{"compound": "Ag₃SnP₇", "space_group": "#11", "method": "r²SCAN", "wavenumber of the most intense infrared band [cm^-1]": 169, "intensity of the strongest IR band [km/mol]": 77.2, "total integrated IR intensity [km/mol]": 490, "highest infrared-active longitudinal optical mode frequency [cm^-1]": 466}
{"compound": "spinel cobalt manganite", "system": "at 600 K", "method": "r²SCAN+U", "κL,a [W/(m·K)]": 10, "phonon thermal conductivity along b [W/(m·K)]": 10, "phonon thermal conductivity parallel to c [W/(m·K)]": 6.3}
{"compound": "NaBa₃TaO₆", "space_group": "#167", "system": "at 300 K", "method": "r²SCAN", "κL,a [W/(m·K)]": 3.4, "phonon thermal conductivity along b [W/(m·K)]": 3.4, "phonon thermal conductivity parallel to c [W/(m·K)]": 3.7}
{"compound": "CaNi2Si2", "space_group": "I4/mmm", "method": "r²SCAN", "pressure shift rate of the highest-frequency vibrational mode [cm-1/GPa]": 4.3, "−d ln ω_max/d ln V": 1.35, "minimum of −∂ln ωi/∂ln V over modes with ωi ≥ 50 cm-1": 1.19, "bulk modulus [GPa]": 113}